According to hybrid DFT (HSE06), O-site N near the a-SiO₂/a-InGaZnO₄ interface (6.5 Å into the a-InGaZnO₄ from interface 1) (remark: one site in one model; includes a wider rearrangement of the stack; a lower state of another sort isn't counted; an unsure charge correction; this method missed its lab check) has a thermodynamic transition level ε(+5/+4) relative to the valence band maximum of amorphous InGaZnO₄ of 1.61 eV.
At the TASK level, carbon on the oxygen site with added hydrogen near the interface of a-Al₂O₃ on a-InGaZnO₄ (6.3 Å into the a-InGaZnO₄ from interface 2) (remark: one site in one model; a metastable level in HSE06; the passivant doesn't stay bonded at the defect; includes a wider rearrangement of the stack; the same calculation in HSE06 missed its lab check) shows a thermodynamic transition level ε(+4/+3) relative to the valence band maximum of amorphous InGaZnO₄ of 1.14 eV.